{"compound": "HF on the (0001) surface of ruthenium precovered with 11.8 fluorine atoms per nm²", "system": "1.02 nm² cell", "method": "RPBE//rev-vdW-DF2", "remark": "the same calculation in rev-vdW-DF2 missed its lab check on clean surfaces; an adsorbed state may be short-lived; it binds differently on the clean surface", "change in adsorption energy from the clean surface (positive if weaker) [eV]": -0.22}